{"compound": "AlH₂Br_ad → AlHBr_ad + H_ad on Al-terminated γ-TiAl (110)", "method": "r2SCAN+rVV10//rev-vdW-DF2", "remark": "the same calculation in rev-vdW-DF2 missed its lab check; a bond is so stretched that an adsorbate may be little more than its pieces; the slab's lower magnetic state isn't used", "activation energy from the adsorbed reactant [eV]": 0.14}
{"compound": "α-cristobalite SiO2(101) with 4.9 single silanols per nm²", "system": "reaction O-Hf(C5H5)(NMe2)2* → O-HfH(C5H5)(NMe2)* + MeN=CH2 (β-hydride elimination; following O-H* + HfCp(NMe2)3 → O-Hf(C5H5)(NMe2)2* + HNMe2; the grafted Hf is bonded to one O of the surface), 1.63 nm² cell", "method": "HSE06-D3(BJ)//r2SCAN+rVV10", "remark": "not checked against measurements", "energy of reaction to the separated products [eV]": 2.37, "overall reaction energy to separated products, best site found [eV]": 2.33, "energy of reaction to the adsorbed products (desorption not included) [eV]": 1.65, "E_des (product) [eV]": 0.73}
{"compound": "Si₂H₆* dissociation to SiH₃SiH₂* + H* over Si-terminated TiSi(210) (lattice constants b < c < a)", "method": "r2SCAN+rVV10//rev-vdW-DF2", "remark": "the same calculation in rev-vdW-DF2 missed its lab check; an adsorbate has partly split; the barrier may be far too high, as the path may not begin at the reactant's lowest pose", "activation energy from the adsorbed reactant [eV]": 0.59}
{"compound": "La-doped anatase TiO₂ with 4 La substituting for Ti and 2 oxygen vacancies per 8 formula units", "system": "space group P21/c, lowest-energy configuration sampled, fully relaxed at zero pressure, a ≤ b in the parent anatase frame, single domain, strain held fixed, 0 K", "method": "DFT (LDA)", "remark": "the same calculation in r2SCAN+rVV10 missed its lab check; the anatase cell is probably only metastable; the anatase cell is partly reconstructed", "average total (electronic + ionic) dielectric constant": 13.4, "static dielectric tensor component ε_aa": 12.2, "static permittivity ε_b": 15.2, "c-axis static κ": 12.8}